{"formula": "tetragonal Ta2NbO6", "sg": "#136", "xc": "DFT (PBEsol)", "K0 [GPa]": 256}
{"formula": "Ba2MnReO6", "sg": "I4/mmm", "case": "neutral Ba vacancy, 30-atom cell", "xc": "hybrid DFT (HSE06)", "density of states within about 0.4 eV of the Fermi energy [states/eV per atom]": 0.168, "spin polarization ratio near the Fermi energy [%]": -64.76, "net spin magnetization integrated over the cell [μB]": 14, "largest atomic spin magnetic moment [μB]": 4.243}
{"formula": "tetragonal SrNi4Sn2(101) surface", "sg": "#140", "case": "film thickness 10.9 Å", "xc": "DFT (PBEsol)", "computed E_gap [eV]": 0.00}
{"formula": "triclinic NbMoS3Se", "sg": "#1", "case": "I substitutional on Se, substitution level 1/6", "xc": "PET-MAD-S 1.6 (machine-learned potential)", "remark": "doubtful: it includes the strain energy of another functional's geometry", "energy of substitution [eV]": 0.36}
{"formula": "trigonal AuCu2Sn3", "sg": "#164", "xc": "N12", "density of states within about 0.4 eV of the Fermi energy [states/eV per atom]": 0.328}
{"formula": "tetragonal Ag2CdSiTe4(100) surface", "sg": "#121", "case": "film thickness 15.7 Å", "xc": "DFT (PBEsol)", "conduction band minimum below the vacuum level [eV]": 4.63}
{"formula": "AgCu8", "sg": "R-3", "xc": "hybrid DFT (HSE06)", "computed E_gap [eV]": 0.00}
{"formula": "monoclinic Hf3ZrS8", "sg": "#8", "xc": "r2SCAN+D3(BJ)", "average nearest-neighbor distance around Zr (CN = 6) [angstrom]": 2.558, "average nearest-neighbor distance around Hf (CN = 6) [angstrom]": 2.536}
{"formula": "LaFe2Si", "sg": "R-3m", "xc": "r2SCAN+rVV10", "ΔEf [eV/atom]": -0.24}
{"formula": "tetragonal Ti4Mo2CoNi", "sg": "#139", "xc": "rev-vdW-DF2", "density of states within about 0.4 eV of the Fermi energy [states/eV per atom]": 0.937, "alloy formation enthalpy from the P4/mmm parent compounds Ti2MoNi and Ti2MoCo [meV atom⁻¹]": 1.852}
{"formula": "monoclinic Y3Sc2GaN6", "sg": "#8", "case": "neutral Ga antisite on the Sc site (site 1 of 2), 36-atom supercell, referenced to the pure elements", "xc": "r2SCAN+rVV10", "E_f [eV]": 4.43}
{"formula": "trigonal VMo3Ga2C2(11-20) surface", "sg": "#156", "case": "film thickness 4.5 Å", "xc": "DFT-LDA", "remark": "doubtful: it includes the strain energy of another functional's geometry", "surface energy σ [J/m²]": 2.76}
{"formula": "rhombohedral Pt2Cu3Al2(11-20) surface", "sg": "#160", "case": "film thickness 5.5 Å", "xc": "DFT-LDA", "workfunction [eV]": 4.55}
{"formula": "tetragonal CdSnWO6(100) surface", "sg": "#102", "case": "film thickness 9.7 Å", "xc": "GAM", "remark": "doubtful: it includes the strain energy of another functional's geometry", "surface energy σ [J/m²]": 0.58}
{"formula": "tetragonal SnGe7C2", "sg": "#119", "case": "neutral Ge antisite on the C site, 50-atom supercell", "xc": "GFN1-xTB (tight binding)", "density of states within about 0.4 eV of the Fermi energy [states/eV per atom]": 0.222}
{"formula": "trigonal CoAuIn", "sg": "#156", "xc": "PBEsol+SOC", "density of states within about 0.2 eV of the Fermi energy [states/eV per atom]": 0.781, "largest atomic spin magnetic moment [μB]": 1.036, "largest magnitude of the atomic orbital moment μL [μB]": 0.085}
{"formula": "rhombohedral Sb2Se2Te", "sg": "#160", "case": "Ge substitutional on Sb (next to 6 Se), substitution level 1/14", "xc": "DFT-LDA", "remark": "doubtful: it includes the strain energy of another functional's geometry", "energy of substitution [eV]": 0.40}
{"formula": "orthorhombic NiAgCu2In8", "sg": "#21", "case": "Co substitutional on Cu (next to 8 In and 2 Ni), substitution level 1/6", "xc": "hybrid DFT (HSE06)", "remark": "doubtful: it includes the strain energy of another functional's geometry", "energy of substitution [eV]": 0.85}
{"formula": "monoclinic InGa5AlSb7", "sg": "#8", "case": "neutral Ga monovacancy (site 5 of 5), 42-atom supercell, referenced to the pure elements", "xc": "MACE-MPA-0 (machine-learned potential)", "E_f [eV]": 1.56}
{"formula": "rhombohedral ScZr3Co8", "sg": "#160", "case": "Lu substitutional on Sc, substitution level 1/4", "xc": "MS-PBEl", "remark": "doubtful: it includes the strain energy of another functional's geometry", "energy of substitution [eV]": 0.36}
{"formula": "orthorhombic PtPd8Sn2", "sg": "#71", "xc": "r2SCAN+SOC", "density of states within about 0.4 eV of the Fermi energy [states/eV per atom]": 0.549}
{"formula": "tetragonal Ti3Ni5(110) surface", "sg": "#123", "case": "film thickness 6.5 Å", "xc": "DFT (r2SCAN)", "density of states within about 0.2 eV of the Fermi energy [states/eV per atom]": 0.734}
{"formula": "cubic YScIrNi", "sg": "#216", "xc": "DFT (PBEsol)", "ΔEf [eV/atom]": -0.64}
{"formula": "cubic HfZrMoIr(110) surface", "sg": "#216", "case": "film thickness 4.6 Å", "xc": "MACE-MPA-0 (machine-learned potential)", "surface energy σ [J/m²]": 2.02}